Simulation summary

At the r2SCAN level, YScZr2P4 in P2/m (remark: metallic, and in good metals electrons carry most of the heat) shows a bulk/shear modulus ratio of 1.55, a longitudinal sound velocity v_L of 6.84 km s⁻¹, a shear wave velocity of 4.03 km s⁻¹, a Debye sound velocity v_D of 4.46 km s⁻¹, a Debye temperature θ_D of 493 K and a κ_L,min of 1.1 W/(m·K).

At the r2SCAN level, La2Ir2Pt2P3 in I-4m2 (remark: metallic, and in good metals electrons carry most of the heat) shows a bulk/shear modulus ratio of 2.17, a longitudinal sound velocity v_L of 4.82 km s⁻¹, a shear wave velocity of 2.58 km s⁻¹, a Debye sound velocity v_D of 2.88 km s⁻¹, a Debye temperature θ_D of 325 K and a κ_L,min of 0.80 W/(m·K).

At the r2SCAN level, MgCu4Al in F-43m (remark: metallic, and in good metals electrons carry most of the heat) shows a bulk/shear modulus ratio of 3.06, a longitudinal sound velocity v_L of 5.30 km s⁻¹, a shear wave velocity of 2.53 km s⁻¹, a Debye sound velocity v_D of 2.84 km s⁻¹, a Debye temperature θ_D of 357 K and a κ_L,min of 1.0 W/(m·K).

According to r2SCAN, Ca4Al2Si2O11 in C2 has a bulk/shear modulus ratio of 1.73, a longitudinal sound velocity v_L of 8.66 km s⁻¹, a shear wave velocity of 4.95 km s⁻¹, a Debye sound velocity v_D of 5.50 km s⁻¹, a Debye temperature θ_D of 742 K and a κ_L,min of 2.1 W/(m·K).

According to r²SCAN+rVV10, In3SeF7 in P3m1 has a bulk/shear modulus ratio of 2.16, a longitudinal sound velocity v_L of 2.67 km s⁻¹, a shear wave velocity of 1.43 km s⁻¹, a Debye sound velocity v_D of 1.60 km s⁻¹, a Debye temperature θ_D of 173 K and a κ_L,min of 0.41 W/(m·K).

According to r2SCAN, Cu6AuIn in P-6m2 (remark: metallic, and in good metals electrons carry most of the heat) has a bulk/shear modulus ratio of 3.68, a longitudinal sound velocity v_L of 4.25 km s⁻¹, a shear wave velocity of 1.90 km s⁻¹, a Debye sound velocity v_D of 2.14 km s⁻¹, a Debye temperature θ_D of 269 K and a κ_L,min of 0.79 W/(m·K).

According to r2SCAN, MgHf2S4 in C2/m (remark: metallic, and in good metals electrons carry most of the heat) has a bulk/shear modulus ratio of 1.72, a longitudinal sound velocity v_L of 4.71 km s⁻¹, a shear wave velocity of 2.69 km s⁻¹, a Debye sound velocity v_D of 2.99 km s⁻¹, a Debye temperature θ_D of 330 K and a κ_L,min of 0.77 W/(m·K).

According to r2SCAN, Na10CaSn12 in I-43m has a bulk/shear modulus ratio of 1.90, a longitudinal sound velocity v_L of 3.17 km s⁻¹, a shear wave velocity of 1.76 km s⁻¹, a Debye sound velocity v_D of 1.96 km s⁻¹, a Debye temperature θ_D of 187 K and a κ_L,min of 0.38 W/(m·K).

At the r2SCAN level, ErMo2SbO9 in C2/c shows a bulk/shear modulus ratio of 1.79, a longitudinal sound velocity v_L of 4.33 km s⁻¹, a shear wave velocity of 2.45 km s⁻¹, a Debye sound velocity v_D of 2.73 km s⁻¹, a Debye temperature θ_D of 327 K and a κ_L,min of 0.83 W/(m·K).

According to r2SCAN, Eu3RuO7 in Cmcm has a bulk/shear modulus ratio of 1.82, a longitudinal sound velocity v_L of 5.55 km s⁻¹, a shear wave velocity of 3.12 km s⁻¹, a Debye sound velocity v_D of 3.47 km s⁻¹, a Debye temperature θ_D of 438 K and a κ_L,min of 1.2 W/(m·K).

At the r2SCAN level, Ni8RhS8 in Fm-3m (remark: metallic, and in good metals electrons carry most of the heat) shows a bulk/shear modulus ratio of 2.42, a longitudinal sound velocity v_L of 5.93 km s⁻¹, a shear wave velocity of 3.06 km s⁻¹, a Debye sound velocity v_D of 3.43 km s⁻¹, a Debye temperature θ_D of 416 K and a κ_L,min of 1.1 W/(m·K).

According to r2SCAN, lacunar spinel AlMo4S8 in F-43m has a bulk/shear modulus ratio of 1.80, a longitudinal sound velocity v_L of 6.02 km s⁻¹, a shear wave velocity of 3.40 km s⁻¹, a Debye sound velocity v_D of 3.78 km s⁻¹, a Debye temperature θ_D of 429 K and a κ_L,min of 1.0 W/(m·K).

According to r2SCAN, Zn2GeSiN4 in I-4 has a bulk/shear modulus ratio of 1.76, a longitudinal sound velocity v_L of 8.00 km s⁻¹, a shear wave velocity of 4.55 km s⁻¹, a Debye sound velocity v_D of 5.05 km s⁻¹, a Debye temperature θ_D of 682 K and a κ_L,min of 2.0 W/(m·K).

At the r2SCAN level, CsErP4O12 in P2_1/c shows a bulk/shear modulus ratio of 1.61, a longitudinal sound velocity v_L of 5.41 km s⁻¹, a shear wave velocity of 3.15 km s⁻¹, a Debye sound velocity v_D of 3.50 km s⁻¹, a Debye temperature θ_D of 439 K and a κ_L,min of 1.2 W/(m·K).

According to r²SCAN+rVV10, Cs2SbCl6 in I4_1/amd has a bulk/shear modulus ratio of 1.78, a longitudinal sound velocity v_L of 2.59 km s⁻¹, a shear wave velocity of 1.47 km s⁻¹, a Debye sound velocity v_D of 1.63 km s⁻¹, a Debye temperature θ_D of 155 K and a κ_L,min of 0.31 W/(m·K).

According to r2SCAN, La2Ag2GeSi in P3m1 (remark: metallic, and in good metals electrons carry most of the heat) has a bulk/shear modulus ratio of 1.78, a longitudinal sound velocity v_L of 4.42 km s⁻¹, a shear wave velocity of 2.50 km s⁻¹, a Debye sound velocity v_D of 2.78 km s⁻¹, a Debye temperature θ_D of 288 K and a κ_L,min of 0.63 W/(m·K).

At the r²SCAN+U level, Ba3Mn2IrO9 in R-3m shows a bulk/shear modulus ratio of 1.93, a longitudinal sound velocity v_L of 5.11 km s⁻¹, a shear wave velocity of 2.83 km s⁻¹, a Debye sound velocity v_D of 3.16 km s⁻¹, a Debye temperature θ_D of 395 K and a κ_L,min of 1.1 W/(m·K).

At the r2SCAN level, ScCrS3 in R-3 shows a bulk/shear modulus ratio of 1.93, a longitudinal sound velocity v_L of 6.87 km s⁻¹, a shear wave velocity of 3.80 km s⁻¹, a Debye sound velocity v_D of 4.24 km s⁻¹, a Debye temperature θ_D of 472 K and a κ_L,min of 1.1 W/(m·K).

At the r²SCAN+rVV10 level, La8As3PS4 in R-3m (remark: metallic, and in good metals electrons carry most of the heat) shows a bulk/shear modulus ratio of 1.74, a longitudinal sound velocity v_L of 4.95 km s⁻¹, a shear wave velocity of 2.83 km s⁻¹, a Debye sound velocity v_D of 3.14 km s⁻¹, a Debye temperature θ_D of 311 K and a κ_L,min of 0.65 W/(m·K).

According to r2SCAN, Zr3PdPt2Al3 in P-62m (remark: metallic, and in good metals electrons carry most of the heat) has a bulk/shear modulus ratio of 2.24, a longitudinal sound velocity v_L of 5.37 km s⁻¹, a shear wave velocity of 2.84 km s⁻¹, a Debye sound velocity v_D of 3.18 km s⁻¹, a Debye temperature θ_D of 363 K and a κ_L,min of 0.90 W/(m·K).

At the r²SCAN+U level, NiTiWO6 in P-31c shows a bulk/shear modulus ratio of 1.95, a longitudinal sound velocity v_L of 6.37 km s⁻¹, a shear wave velocity of 3.52 km s⁻¹, a Debye sound velocity v_D of 3.92 km s⁻¹, a Debye temperature θ_D of 529 K and a κ_L,min of 1.5 W/(m·K).

At the r2SCAN level, In2BP3O12 in P6_3/m shows a bulk/shear modulus ratio of 1.75, a longitudinal sound velocity v_L of 5.54 km s⁻¹, a shear wave velocity of 3.15 km s⁻¹, a Debye sound velocity v_D of 3.51 km s⁻¹, a Debye temperature θ_D of 448 K and a κ_L,min of 1.2 W/(m·K).

According to r2SCAN, LaIrP in P2_13 (remark: metallic, and in good metals electrons carry most of the heat) has a bulk/shear modulus ratio of 4.22, a longitudinal sound velocity v_L of 4.31 km s⁻¹, a shear wave velocity of 1.83 km s⁻¹, a Debye sound velocity v_D of 2.07 km s⁻¹, a Debye temperature θ_D of 223 K and a κ_L,min of 0.58 W/(m·K).

At the r2SCAN level, ZnBeS2 in Cm shows a bulk/shear modulus ratio of 1.82, a longitudinal sound velocity v_L of 6.64 km s⁻¹, a shear wave velocity of 3.74 km s⁻¹, a Debye sound velocity v_D of 4.16 km s⁻¹, a Debye temperature θ_D of 482 K and a κ_L,min of 1.2 W/(m·K).

At the r2SCAN level, SrCoSi2 in R-3m (remark: metallic, and in good metals electrons carry most of the heat) shows a bulk/shear modulus ratio of 1.66, a longitudinal sound velocity v_L of 5.99 km s⁻¹, a shear wave velocity of 3.46 km s⁻¹, a Debye sound velocity v_D of 3.84 km s⁻¹, a Debye temperature θ_D of 431 K and a κ_L,min of 1.0 W/(m·K).

According to r2SCAN, CuCdVO4 in Cmcm has a bulk/shear modulus ratio of 3.24, a longitudinal sound velocity v_L of 5.43 km s⁻¹, a shear wave velocity of 2.54 km s⁻¹, a Debye sound velocity v_D of 2.86 km s⁻¹, a Debye temperature θ_D of 367 K and a κ_L,min of 1.1 W/(m·K).

According to r2SCAN, PdAg4Au in C2/m (remark: metallic, and in good metals electrons carry most of the heat) has a bulk/shear modulus ratio of 3.52, a longitudinal sound velocity v_L of 3.74 km s⁻¹, a shear wave velocity of 1.70 km s⁻¹, a Debye sound velocity v_D of 1.92 km s⁻¹, a Debye temperature θ_D of 222 K and a κ_L,min of 0.60 W/(m·K).

At the r2SCAN level, Y2ScSbO7 in Imma shows a bulk/shear modulus ratio of 1.75, a longitudinal sound velocity v_L of 7.61 km s⁻¹, a shear wave velocity of 4.34 km s⁻¹, a Debye sound velocity v_D of 4.82 km s⁻¹, a Debye temperature θ_D of 617 K and a κ_L,min of 1.7 W/(m·K).

According to r2SCAN, Sc6VBi2 in P-62m (remark: metallic, and in good metals electrons carry most of the heat) has a bulk/shear modulus ratio of 1.54, a longitudinal sound velocity v_L of 4.65 km s⁻¹, a shear wave velocity of 2.74 km s⁻¹, a Debye sound velocity v_D of 3.04 km s⁻¹, a Debye temperature θ_D of 314 K and a κ_L,min of 0.68 W/(m·K).

At the r2SCAN level, VPt6Zn in P4/mmm (remark: metallic, and in good metals electrons carry most of the heat) shows a bulk/shear modulus ratio of 2.52, a longitudinal sound velocity v_L of 4.56 km s⁻¹, a shear wave velocity of 2.32 km s⁻¹, a Debye sound velocity v_D of 2.60 km s⁻¹, a Debye temperature θ_D of 316 K and a κ_L,min of 0.85 W/(m·K).

According to r2SCAN, La3Ni2Pt7 in R-3m (remark: metallic, and in good metals electrons carry most of the heat) has a bulk/shear modulus ratio of 2.63, a longitudinal sound velocity v_L of 4.15 km s⁻¹, a shear wave velocity of 2.08 km s⁻¹, a Debye sound velocity v_D of 2.34 km s⁻¹, a Debye temperature θ_D of 263 K and a κ_L,min of 0.66 W/(m·K).

At the r2SCAN level, Y2MnO2Se2 in P-4m2 shows a bulk/shear modulus ratio of 2.02, a longitudinal sound velocity v_L of 4.94 km s⁻¹, a shear wave velocity of 2.70 km s⁻¹, a Debye sound velocity v_D of 3.01 km s⁻¹, a Debye temperature θ_D of 336 K and a κ_L,min of 0.81 W/(m·K).